Simulation summary

When h-BN-like BeO with 8.33% Zn substitution on the cation sublattice, layers constrained to be planar (fully relaxed Be44Zn4O48 supercell, one special quasi-random structure) is calculated with r²SCAN+rVV10, the effective coordination number of Be is 3.0, the mean bond length of Be is 1.560 Å, the effective coordination number of Zn is 3.1, the mean bond length of Zn is 1.841 Å, the effective coordination number of O is 2.8 and the mean bond length of O is 1.563 Å.

When non-polar orthorhombic (Pbcn) HfO2 with Be on 3.12% of the cation sites and compensating vacancies on 1.56% of the O sites (clamped to the polar phase's (001) plane at -2% biaxial strain, in its own lowest orientation, one quasi-random Hf31BeO63 cell) is calculated with r²SCAN+rVV10, the effective coordination number of Be is 3.0, the mean bond length of Be is 1.567 Å, the effective coordination number of Hf is 5.7, the mean bond length of Hf is 2.072 Å, the effective coordination number of O is 2.8 and the mean bond length of O is 2.049 Å.